DFT results

Q: What does r²SCAN+rVV10 with HSE06 band edges give for a Cr$_\text{Cu}$ center in BaCu$_{2}$GeSe$_{4}$ [P3$_{1}$21]?
A: The 300 K emission peak width (FWHM) for capture of a CBM electron by the +1 charge state is 0.21 eV.

Q: What does r²SCAN with HSE06 band edges give for a V$_\text{N}$ center in YSi$_{3}$N$_{5}$ [P2$_{1}$2$_{1}$2$_{1}$] (Wyckoff position 4a (0.18, 0.7, 0.7)) (remark: further charges may be stable)?
A: The 300 K emission peak width (FWHM) for capture of a CBM electron by the +3 charge state is 0.86 eV.

Task: estimate the r²SCAN with HSE06 band edges result for a V$_\text{O}$ center in Sr$_{2}$RhTaO$_{6}$ [I4/m] (8h position, fractional coordinates 0.22, 0.29, 0) (remark: further charges may be stable).
Answer: 300 K emission peak width (FWHM) for capture of a CBM electron by the +1 charge state 0.53 eV

Task: estimate the r²SCAN with HSE06 band edges result for a H$_\text{i}$ center in CaIn$_{2}$F$_{8}$ [C2/m].
Answer: 300 K emission peak width (FWHM) for capture of a VBM hole by the 0 charge state 0.89 eV

Task: estimate the r²SCAN with HSE06 band edges result for a Cu$_\text{Mg}$ center in anti-bixbyite magnesium nitride (remark: further charges may be stable).
Answer: 300 K emission peak width (FWHM) for capture of a VBM hole by the -1 charge state 0.43 eV

Task: estimate the r²SCAN with HSE06 band edges result for an O$_\text{S}$ center in magnesium sulfide [F$\bar{4}$3m].
Answer: 300 K emission peak width (FWHM) for capture of a CBM electron by the +1 charge state 0.47 eV

Q: What does r²SCAN with HSE06 band edges give for a V$_\text{S}$ center in Sr$_{2}$Bi$_{2}$O$_{2}$S$_{3}$ [C2/m] (Wyckoff position 4i (0.37, 0, 0.29)) (remark: further charges may be stable)?
A: The 300 K emission peak width (FWHM) for capture of a VBM hole by the 0 charge state is 0.41 eV.

Q: What does r²SCAN with HSE06 band edges give for a Ca$_\text{Hf}$ center in Ca$_{6}$HfO$_{8}$ [Fm$\bar{3}$m] (remark: further charges may be stable)?
A: The 300 K emission peak width (FWHM) for capture of a CBM electron by the -1 charge state is 0.58 eV.

Task: estimate the r²SCAN with HSE06 band edges result for a Ni$_\text{Si}$ center in disilicon dinitride oxide [Cmc2$_{1}$] (remark: further charges may be stable).
Answer: 300 K emission peak width (FWHM) for capture of a VBM hole by the -2 charge state 0.65 eV

Task: estimate the r²SCAN+rVV10 with HSE06 band edges result for a Se$_\text{i}$ center in ordered Mg$_{0.5}$Zn$_{0.5}$Se [R3m].
Answer: 300 K emission peak width (FWHM) for capture of a CBM electron by the +1 charge state 0.32 eV

Task: estimate the r²SCAN with HSE06 band edges result for an In$_\text{Sn}$ center in Al$_{2}$Sn(BO$_{3}$)$_{2}$F$_{2}$ [I4$_{1}$/amd].
Answer: 300 K emission peak width (FWHM) for capture of a CBM electron by the 0 charge state 0.71 eV

Task: estimate the r²SCAN with HSE06 band edges result for an O$_\text{F}$ center in SrCaNF [R3m] (remark: further charges may be stable).
Answer: 300 K emission peak width (FWHM) for capture of a CBM electron by the 0 charge state 0.43 eV